Li-Zr-In compound LiZr4In (No. 65) | DFT-r2SCAN | crystallographic density D_x 6.116 g/cc | avg. NN distance r_NN 3.054 angstrom | lattice parameter along the a axis 4.301 angstrom | unit-cell edge length b 14.17 angstrom | unit-cell edge length c 4.336 angstrom | mean distance between the lithium site and the 12 closest atoms 3.171 angstrom
CaVS3 (calcium vanadium sulfide) (No. 62) | DFT-r2SCAN | crystallographic density D_x 3.265 g/cc | avg. NN distance r_NN 2.469 angstrom | lattice parameter along the a axis 6.691 angstrom | unit-cell edge length b 9.120 angstrom | unit-cell edge length c 6.242 angstrom | mean distance between the sulfur site and the 2 closest atoms 2.399 angstrom
Ce2STeH2 (No. 164) | DFT-PBEsol | crystallographic density D_x 6.818 g/cc | avg. NN distance r_NN 2.527 angstrom | lattice parameter along the a axis 3.968 angstrom | unit-cell edge length c 7.892 angstrom | mean distance between the cerium site and the 3 closest atoms 2.293 angstrom
europium diselenide (No. 129) | DFT-PBEsol | crystallographic density D_x 7.395 g/cc | avg. NN distance r_NN 2.902 angstrom | lattice parameter along the a axis 4.027 angstrom | unit-cell edge length c 8.581 angstrom | mean distance between the europium site and the 9 closest atoms 3.044 angstrom
Ti-Co-Pt-Al compound TiCoPtAl (No. 216), uniaxially strained by +1.2% along [001] | DFT-PBEsol | crystallographic density D_x 10.04 g/cc | avg. NN distance r_NN 2.604 angstrom | shortest Ti–neighbor distance in the first coordination shell 2.604 angstrom | longest center-to-vertex distance in the Ti coordination polyhedron 2.604 angstrom | avg. transverse strain ε_T -0.672 %
In3P2Sb (No. 157) | DFT-r2SCAN | crystallographic density D_x 5.106 g/cc | avg. NN distance r_NN 2.598 angstrom | lattice parameter along the a axis 7.472 angstrom | unit-cell edge length c 7.105 angstrom | mean distance between the phosphorus site and the 4 closest atoms 2.588 angstrom
Pd2Si3 (palladium silicide) (No. 194) | DFT-PBEsol | crystallographic density D_x 6.343 g/cc | avg. NN distance r_NN 2.463 angstrom | lattice parameter along the a axis 3.850 angstrom | unit-cell edge length c 12.12 angstrom | first-shell ⟨d⟩ at the Si site 2.544 angstrom
Fe9Al2In (P-3m1) | DFT-r2SCAN | crystallographic density D_x 7.317 g/cc | avg. NN distance r_NN 2.576 angstrom | lattice parameter along the a axis 5.243 angstrom | unit-cell edge length c 6.401 angstrom | mean distance between the indium site and the 12 closest atoms 2.645 angstrom
Os-Ni compound OsNi4 (No. 71) | DFT-r2SCAN | crystallographic density D_x 12.57 g/cc | avg. NN distance r_NN 2.458 angstrom | lattice parameter along the a axis 2.535 angstrom | unit-cell edge length b 3.572 angstrom | unit-cell edge length c 12.40 angstrom | mean distance between the osmium site and the 12 closest atoms 2.523 angstrom
Ti4RuRh (P4/mmm) | DFT-r2SCAN | crystallographic density D_x 7.193 g/cc | avg. NN distance r_NN 2.661 angstrom | lattice parameter along the a axis 3.067 angstrom | unit-cell edge length c 9.704 angstrom | mean distance between the titanium site and the 14 closest atoms 2.893 angstrom
Zn2Hg4SSe5 (P3m1) | DFT-r2SCAN | crystallographic density D_x 7.044 g/cc | avg. NN distance r_NN 2.547 angstrom | lattice parameter along the a axis 4.202 angstrom | unit-cell edge length c 20.97 angstrom | mean distance between the zinc site and the 4 closest atoms 2.500 angstrom
MgCuSn2Sb4 (magnesium copper tin antimonide) (No. 82) | DFT-r2SCAN | crystallographic density D_x 5.260 g/cc | avg. NN distance r_NN 2.685 angstrom | lattice parameter along the a axis 6.372 angstrom | unit-cell edge length c 37.90 angstrom | mean distance between the copper site and the 4 closest atoms 2.552 angstrom
In2TiN3 (indium titanium nitride) (No. 65) | DFT-r2SCAN | crystallographic density D_x 7.490 g/cc | avg. NN distance r_NN 2.177 angstrom | lattice parameter along the a axis 4.473 angstrom | unit-cell edge length b 13.89 angstrom | unit-cell edge length c 4.559 angstrom | mean distance between the indium site and the 6 closest atoms 2.284 angstrom
Sr-Ag-Ga compound Sr2AgGa (No. 160) | DFT-r2SCAN | crystallographic density D_x 4.047 g/cc | avg. NN distance r_NN 2.993 angstrom | lattice parameter along the a axis 4.607 angstrom | unit-cell edge length c 23.63 angstrom | mean distance between the silver site and the 3 closest atoms 2.660 angstrom
Pt-Cu-Al compound PtCu3Al6 (No. 156) | DFT-r2SCAN | crystallographic density D_x 6.072 g/cc | avg. NN distance r_NN 2.464 angstrom | lattice parameter along the a axis 4.157 angstrom | unit-cell edge length c 10.01 angstrom | mean distance between the platinum site and the 11 closest atoms 2.641 angstrom
RbTlZn2Bi2 (P-3m1) | DFT-PBEsol | crystallographic density D_x 7.321 g/cc | avg. NN distance r_NN 3.012 angstrom | lattice parameter along the a axis 4.685 angstrom | unit-cell edge length c 10.01 angstrom | mean distance between the bismuth site and the 3 closest atoms 2.725 angstrom